formula	symmetry	case	method	substitution energy [eV]
tetragonal Ba2CdWO6	I4/m	calcium replacing barium (CaBa), sublattice concentration 1/6	r2SCAN meta-GGA	0.7